First-principles data

HSE06-D3(BJ)//r²SCAN+rVV10 predicts that the reaction Hf(NMe3)* + 4 Cl* → Hf vacancy + HfCl4(NMe3)(g) at a top Hf atom (originally bonded to 4 O and 3 Cl) on chlorinated monoclinic HfO2(-111), with 9.2 Cl per nm² (1.31 nm² cell) (remark: not checked against measurements; includes the strain of a crowded layer; may include a rearrangement of the surface) has an etch product desorption energy of 2.05 eV.
harmonic transition-state theory on rev-vdW-DF2 predicts that the dissociation step *CHCCHC → *CCHC + *CH on the (111) facet of Ir (remark: this method missed its lab check on barriers; a much lower path may exist) has a base-10 logarithm of the forward reaction rate constant in s⁻¹ at 200 °C of -0.5, a base-10 logarithm of the forward reaction rate constant in s⁻¹ at 300 °C of 1.8, a base-10 logarithm of the forward reaction rate constant in s⁻¹ at 400 °C of 3.4 and a log10 of the reverse rate constant in s⁻¹ at 300 °C, per site at unit coverages of 1.0.
RPBE predicts that diffusion of the interstitial H along the Σ9 (221)[1-10] symmetric tilt grain boundary in CsCl-type NiAl (remark: not checked against measurements) has a migration energy along [11̄0] of 0.38 eV, a migration energy along [114̄] of 0.63 eV, a migration barrier along the easiest direction, referenced to bulk of -0.12 eV and a migration barrier in the easiest direction minus the bulk's, plus the segregation energy of -0.64 eV.
LAK + Boltzmann transport with a constant mean free path gives cubic antiperovskite La₃AlN (after r2SCAN structural relaxation) (remark: the same calculation in r2SCAN missed its lab check; without dispersion, so weakly bound layers or chains may lie too far apart) a nH(295 K) from the magnitude of the mean Hall coefficient of 1.32 ×10²² cm⁻³ and a μH/λ at 295 K (mean free path λ in nm) of 1.87 cm2/V·s.
rev-vdW-DF2//r²SCAN+rVV10 gives the reaction O-[C2H6ClSi]* + MoO2Cl2 → O-MoOCl2(O[C2H6ClSi])* at a full inhibitor layer of dichlorodimethylsilane (bound by SiMe2Cl2 + H* → SiC2H6Cl* + HCl; 3.6 per nm²), less one molecule per cell, on OH-terminated amorphous Al₂O₃ (7.2 OH nm⁻²) (simulation cell cross-section 1.11 nm²) (remark: not checked against measurements; one patch of a glass that a learned potential made; the slab has a lower form) a TS energy relative to separated reactants of 0.36 eV, a surface reaction barrier starting from the adsorbed state of 0.90 eV and a final-state energy with products adsorbed, relative to reactants at infinite separation of -0.88 eV.
HSE06 + Boltzmann transport with a constant relaxation time gives LuNi4Sn [F-43m] (r2SCAN structure) (remark: the same calculation in r2SCAN missed its lab check on Hall coefficients for a constant mean free path) an ordinary low-field Hall coefficient RH at 295 K (negative for electrons) of 2.33 ×10⁻¹⁰ m³/C.
LAK ΔSCF on r²SCAN geometries predicts that a Zn atom (with a share of the trapped electrons; neighbours O at 2.01, 2.20 and 2.27 Å; nearest metal Zn at 2.49 Å; 2.59 Å from the defect) at interstitial H (charge -1; as a hydroxyl; nearest metals Zn at 2.5 Å, Ga at 2.6 Å, Zn at 2.6 Å, Zn at 2.6 Å and Zn at 2.6 Å) in amorphous Ga-Zn oxide (Ga:Zn = 1:1) (remark: not checked against measurements; a learned potential made the glass; it may ionize in a larger cell; metals trap two of the electrons, and in HSE06 such forms are almost never as stable as charge +1; includes a lasting rearrangement of the glass; without the cell's charged background, about 0.2 eV higher per unit of positive charge) has a Zn 2p core-level binding energy shift relative to the Zn average in the defect-free film of -0.36 eV.
RPBE ΔSCF on r²SCAN+rVV10 geometries predicts that an In atom (bonded to 3 C) of gaseous triethylindium (InEt3) (isolated molecule) (remark: its lab check passed, but lacked some of these elements; its calibration, in a metal, may not carry over) has an In 3d5/2 ionization potential (IP, relative to vacuum, aligned to one experimental line) of 450.03 eV.
ωB97X-D3(BJ) gives gaseous RuF2(CO)⁻ (doublet, anion of: carbonyldifluororuthenium) a q_Hirshfeld(Ru) of 0.19 e, a Hirshfeld partial charge on each fluorine atom of -0.43 e, a carbonyl ligand Hirshfeld charge q(CO) of -0.33 e, an integrated spin density on the Ru atom (Hirshfeld partitioning) of 0.96, a Hirshfeld spin population on each F atom of 0.06 and an unpaired spin population on the carbon monoxide ligand from Hirshfeld analysis of -0.07.
DFT (PBEsol) predicts that the band of the O-H stretch of weakly hydrogen-bonded OH bonded to Si (one mode per cell) at the reacting site after the step O-H* + SiMe3Cl → O-SiMe2Cl* + CH4 on amorphous SiO₂ surface with 4.1 OH groups per nm² (supercell cross-section 1.5 nm²) (remark: such values missed their lab check in r2SCAN+rVV10; one small patch, and a learned potential made the glass; the product may have lower forms) has a harmonic normal-mode frequency of 3356 cm⁻¹.
ωB97M-V//ωB97X-D3(BJ) predicts that the gas-phase reaction e + MgCl(SH) → Mg(SH) + Cl⁺ + 2e (remark: not checked against measurements) has a thermochemical reaction threshold ΔE(0 K) of 17.82 eV.
r²SCAN+rVV10//rev-vdW-DF2 gives the reaction SiH2Br* → SiHBr* + H* on Si-terminated ZrSi2(021) (axes c < a < b) (remark: the same calculation in rev-vdW-DF2 missed its lab check) an activation energy from the adsorbed reactant of 0.60 eV.